Calculated properties

## stannite-type Cu2ZnGeS4, Ta(Cu) center
the study of a defect (r2SCAN, against HSE06's band edges) results
defect formation energy at mid-gap under the most favorable growth conditions: 3.93 eV